We ran GAM on tetragonal InZn₂Ca in No. 123 (on the lattice of CaAu2In) and found that its density of states N(E) averaged over approximately EF ± 0.2 eV is 0.517 states/eV per atom and its mean carrier speed at the Fermi energy is 8.036 10⁵ m/s. We ran r2SCAN on rhombohedral WNa₃O₃F₃ in No. 146 and found that its electron band mass is 2.65 m_0. We ran SevenNet-l3i5 (machine-learned potential) on tetragonal ZnCd₄S₅ in No. 119 and found that its bulk modulus K is 56 GPa. When MgZn2In2O6 in R3m is calculated with HSE06, the formation energy from the elements is -1.73 eV/atom. We ran LDA on BeZn2CdSe4 in P-42m and found that its electron band mass is 0.11 m_0. We ran PBEsol on rhombohedral Pb₃Mg₂S₅ in No. 166 (+1% uniaxial strain along [1-100]) and found that its lowest optical phonon frequency at Γ (imaginary shown as negative) is 38.89 cm-1. When unstrained HfSrO3 (cubic perovskite, Pm-3m) is measured, the band gap is 6.1 eV. When orthorhombic HfSrO₃ in No. 63 (-2% biaxial strain in the (001) plane) is calculated with HSE06, the calculated Eg is 5.47 eV. When tetragonal AgEuSF in No. 129 is calculated with BEEF-vdW, the net magnetic moment μ is 1.74 μB/atom.